Tantalum-site palladium (Pd_Ta) in TaSi2 (P3112, No. 151) (on 1 of 9 sublattice sites) was studied in optB88-vdW, where its density of states N(E) averaged over approximately EF ± 0.4 eV equals 0.305 states/eV per atom.

Within vdW-DF3-opt2, the (0001) face of Pt4B (R-3m, No. 166) (film thickness 21.0 Å) is found to have a density of states N(E) averaged over approximately EF ± 0.2 eV of 0.720 states/eV per atom.

The (110) face of CePt (Cmcm, No. 63) (film thickness 3.6 Å) was studied in r2SCAN, where its WF equals 2.21 eV.

ScIrBi (F-43m) was studied in HSE06 (remark: doubtful: it includes the strain energy of another functional's geometry), where its formation energy per atom equals -0.78 eV/atom.

The (100) face of K2HgGeSe4 (I-42m, No. 121) (film thickness 11.9 Å) was studied in vdW-DF3-opt1, where its ionisation energy equals 5.57 eV.

Within HSE06, a neutral vacant aluminum site (Vac_Al) (next to 8 Al, 2 Rh and 2 Ti) in TiRh2Al8 (Immm, No. 71) (33 atoms per supercell) is found to have a density of states N(E) averaged over approximately EF ± 0.4 eV of 0.331 states/eV per atom.

Ti2Ni3PdSi2Ge2 (C2, No. 5) was studied in PET-OMat-S (machine-learned potential), where its isotropic aggregate VS equals 2.561 km s⁻¹ and its Debye temperature from elastic constants equals 355.1 K.

Within vdW-DF2, the (110) face of Tl4InBr5 (I4/m, No. 87) (film thickness 14.6 Å) (remark: doubtful: it includes the strain energy of another functional's geometry) is found to have a surface formation energy of 0.22 J m⁻².

Within HSEsol, a (010)-oriented film of ordered Ga0.5Al0.5N (approximately 8 Å thick, with B on the outermost Ga sites) is found to have a computed bandgap energy of 2.39 eV.

Within LAK, a neutral vacant tungsten site (Vac_W) (next to 3 S and 3 Se) in a sheet of W2SnS4Se2 (27 atoms per supercell) (remark: doubtful) is found to have an E_vac − E_CBM of 5.08 eV.

Cobalt-site nickel (Ni_Co) in K2AuCoO4 (Pm, No. 6) (on 1 of 4 sublattice sites) was studied in SOGGA11, where its total magnetic moment per cell equals 7 μB and its largest local magnetic moment (spin contribution) equals 1.538 μB.

KAg2SbSe4 (I-42m) was studied in PET-OMAD-S (machine-learned potential), where its formation energy per atom equals -0.31 eV/atom.